DFT results

Q: What does ωB97M-V//r2SCAN+rVV10 give for the reaction HfBr3* + Cl* → Hf vacancy + HfClBr3(g) at a top Hf atom (originally bonded to 4 O and 3 Cl) on chlorinated (-111)-oriented slab of monoclinic HfO2 with 9.2 × 10¹⁴ chlorine atoms per cm² (1.31 nm² slab cell) (remark: not checked against measurements; includes the strain of a crowded layer; may include a rearrangement of the surface)?
A: The desorption energy of the etch product is 1.74 eV.

Q: What does HSE06-D3(BJ)//r2SCAN+rVV10 give for the reaction AlH3* → Al vacancy + AlH3(g) at a top Al atom (originally bonded to 5 F) on five-coordinate site of α-AlF3(01-12) (1.92 nm² slab cell) (remark: not checked against measurements)?
A: The desorption energy of the etch product is 3.78 eV.

Q: What does rev-vdW-DF2//r2SCAN+rVV10 give for the reaction Al(CH3)* + 2 F* → Al vacancy + AlF2(CH3)(g) at a top Al atom (originally bonded to 3 O and 3 F) on fluorinated α-Al2O3(0001) with 15.3 F/nm² (1.37 nm² slab cell) (remark: not checked against measurements)?
A: The desorption energy of the etch product is 2.81 eV.

Task: estimate the RPBE//r2SCAN+rVV10 result for the reaction Zr(CH3)3* + F* → Zr vacancy + ZrF(CH3)3(g) at a top Zr atom (originally bonded to 6 F) on β-phase ZrF4(100) (1.54 nm² slab cell) (remark: not checked against measurements).
Answer: desorption energy of the etch product -0.48 eV